Calculated properties

At the PBEsol level, PdAg₃ (space group #221) shows a resistivity at 300 K of 2.0 μΩ cm.

According to PBEsol, CsRbAuBi (space group #40) has a lowest optical phonon at the zone centre (negative if imaginary) of 25.09 cm⁻¹.

At the HSE12s level, ZrAuGe2 (space group P4/nmm) shows a lowest optical phonon at the zone centre (negative if imaginary) of 23.53 cm⁻¹.

According to rev-vdW-DF2, Nb2RuAl3 (space group P63/mmc) (remark: doubtful: it includes the strain energy of another functional's geometry) has an energy of formation of -0.46 eV per atom.

According to r2SCAN+rVV10, Mg₇S₂Se₃Te₂ (space group #160) has a hole mass (harmonic mean over directions) of 0.519 m_e.

According to PBEsol, ZnSc₂GeN₄ (space group #82) (on the lattice of ZnSc2SnN4) (remark: without LO-TO splitting) has a top optical phonon of 618 cm⁻¹.

According to LDA, PdCuAl2 (space group Fm-3m) has a lowest optical phonon at the zone centre (negative if imaginary) of 119.7 cm⁻¹.

According to MACE-MPA-0 (machine-learned potential), ScCo₂ZnGe₂ (space group #164) has an elastic constant C44 of 54.08 GPa, a Poisson's ratio (Hill average) of 0.294, a longitudinal speed of sound in a polycrystal of 5.121 km/s, a transverse speed of sound in a polycrystal of 2.765 km/s and an elastic Debye temperature of 374.7 K.

At the r2SCAN level, InGaSSe₂ (space group #9) shows a mean electronic relative permittivity of 6.307 and a long-wavelength refractive index (mean over directions) of 2.511.

At the PBEsol level, BaTi₂N₃ (space group #71) shows an energy of formation of -1.50 eV per atom.

According to r2SCAN, ordered Hg₀.₇₅Zn₀.₂₅S₀.₂₅Te₀.₇₅ (space group #160) (+1.2% biaxial strain in the (11-20) plane) has a volume of 31.5 Å³ per atom.

At the HSE06 level, YZrBi (space group #129) shows an energy of formation of -0.73 eV per atom.